Calculated properties

[PBEsol ΔSCF on r²SCAN+rVV10 geometries] non-crystalline SiO2 carrying 4.1 Si-CH3 terminations per nm² of surface, O atom (in a molecule with no bond to the surface; bonded to C and Si; one of 4 alike) of intact adsorbed Si(OEt)4, at a coverage of 0.69/nm² (remark: its lab check passed, but had no case like this; one small patch, and a learned potential made the glass): core-level O 1s binding energy (from the vacuum level of the adsorbate-free surface, calibrated to one measured line) = 536.81 eV, core-level O 1s binding-energy shift (relative to the substrate's own line) = -0.49 eV